Compound	Symmetry	Method	Result
SrMgInAg	I4/mmm	MACE-MPA-0 (machine-learned potential)	maximum phonon frequency at Γ (simulation cell) 175.9 cm⁻¹
LaYTa2O8	Cm	SevenNet-0 (machine-learned potential)	maximum phonon frequency at Γ (simulation cell) 805.6 cm⁻¹; excess enthalpy over a mechanical mixture of C2/m LaTaO₄ and C2/m YTaO₄ 10.37 meV atom⁻¹
HfO2	P42/nmc	MACE-MPA-0+D3(BJ) (machine-learned potential)	maximum phonon frequency at Γ (simulation cell) 709.0 cm⁻¹
cubic KZnF₃	-	DFT (PBEsol)	maximum phonon frequency at Γ (simulation cell) 519.2 cm⁻¹